Computed values

- S1 Sb4 Se1 Te4, atomically thin sheet: revPBE (remark: doubtful: it includes the strain energy of another functional's geometry) mixing energy relative to isostructural Sb<sub>2</sub>SeTe<sub>2</sub> and Sb<sub>2</sub>STe<sub>2</sub> sheets -0.791 meV/atom